Computed values

Compound, Space group, Method, Result
KNa2HfF8, P2/m, DFT (r2SCAN), net spin moment 0.00 Bohr magnetons per atom
La3AuGa2, P4/mmm, DFT (r2SCAN), DOS(EF) 0.96 per eV per atom
SrNbO3, Imma, DFT (r2SCAN), mean Sr Bader volume 16.3 Å3; mean Nb Bader volume 9.8 Å3; mean O Bader volume 13.1 Å3
C8H20Cl2CoN4O4, P-1, r2SCAN+rVV10, n-type DOS effective mass 10 m₀; effective density of states in the conduction band at room temperature 8.1e+20 cm⁻³; energy difference from the first conduction band to the next with the same spin 1.39 eV; separation between the spin-up and spin-down conduction band minima 1.90 eV; mh* (DOS) 14 m₀; valence band effective density of states Nv at room temperature 1.4e+21 cm⁻³
SrCa3Pd, Amm2, DFT (r2SCAN), DOS(EF) 0.71 per eV per atom
BaV2O2F8, P-1, hybrid DFT (HSE06), calculated bandgap 5.21 eV
Sr4GeAs4, P-43n, r2SCAN+rVV10, shortest Ge–As bond length 2.44 Å; shortest Sr–As bond length 3.15 Å; shortest Sr–Ge bond length 3.16 Å
La2Co4GaAl, P-3m1, DFT (r2SCAN), imaginary part of the interband dielectric function at 3 eV 12; imaginary part of the interband dielectric function at 5 eV 6.3
CdPaI2F6, Cmmm, r2SCAN+rVV10, DOS at the Fermi level (SOC included) 0.06 per eV per atom
MnPd3Pt3, R-3, DFT (r2SCAN), DOS(EF) 1.16 per eV per atom
LiSnF3, R3m, r2SCAN + spin-orbit coupling, r2SCAN gap with SOC 4.18 eV
Na3Tl3CaBr8, R-3m, r2SCAN+rVV10 shifted to the HSE06 gap, static index of refraction (electronic only) 1.89; high-frequency relative permittivity 3.59; optical constant n at 589 nm 1.95; long-wavelength refractive-index anisotropy 0.073; Δn at 589 nm 0.084; Abbe number 22
MgPdSn, P-62m, DFT (r2SCAN), mean Mg Bader volume 6.2 Å3; mean Pd Bader volume 25.3 Å3; mean Sn Bader volume 25.1 Å3
copper(II) tantalate, Imm2, r2SCAN+U, mean Cu Bader volume 9.6 Å3; mean Ta Bader volume 9.1 Å3; mean O Bader volume 13.4 Å3
Ni6ZnGa, P4/mmm, DFT (r2SCAN), compression modulus 198 GPa
SrCu3Rh4O12, Im-3, r2SCAN+U, average Sr Bader charge 1.61 e; average Cu Bader charge 1.22 e; average Rh Bader charge 1.63 e; average O Bader charge -0.98 e